Computed values

crystal & symmetry & case & theory & electronic density of states near the Fermi level (within about 0.4 eV) [states/eV per atom] \\
\hline
AuAlS$_2$ & P4/mmm & +0.5% (010) biaxial strain & LDA & 0.329 \\